Calculated properties

HSE06 predicts that PbGe2Si5 (Pmm2) (at 4 GPa) has a theoretical smallest direct gap of 0.630 eV.
N12-SX gives tetragonal aluminium vanadate (I41/amd) (with the lattice vectors of ScVO4) a theoretical smallest direct gap of 4.183 eV and a median energy of the optical transitions of 7.638 eV.
TM predicts that monoclinic C7H8N4S (P21) has a theoretical smallest direct gap of 2.861 eV.
HSE12 gives triclinic ordered Si0.375Ge0.625O2 (P1) (6 GPa) a theoretical smallest direct gap of 6.872 eV.
PBEsol gives tetragonal Rb2CdGeSe4 (I-4) a theoretical smallest direct gap of 1.472 eV.
HISS gives monoclinic iron disilicide (C2/m) (remark: doubtful) a theoretical smallest direct gap of 1.136 eV. In experiments on FeSi2 (Cmce), the smallest direct gap is 0.83 eV.
r2SCAN gives monoclinic Sr2LuBiO6 (C2/m) a theoretical smallest direct gap of 2.617 eV.
HSE06 gives trigonal SiBi4Te7 (P-3m1) ((0001)-plane biaxial strain: +1.5%) a theoretical smallest direct gap of 0.812 eV.
HSE06 predicts that hexagonal Mg3S2Se (P63mc) (2 GPa) has a theoretical smallest direct gap of 4.095 eV and a median energy of the optical transitions of 7.890 eV.
HSE06 predicts that monoclinic Ge6S3Se2Te (Cm) ((001)-plane biaxial strain: -2.4%) (remark: doubtful: the gap is so narrow that the bands may be crossed or inverted) has a theoretical smallest direct gap of 0.437 eV.
r2SCAN predicts that cubic La3Cu3Sb4 (I-43d) ((110)-plane biaxial strain: +1.5%) has a theoretical smallest direct gap of 0.353 eV.
PBEsol gives cubic Rb3RhH6 (Fm-3m) a theoretical smallest direct gap of 2.974 eV.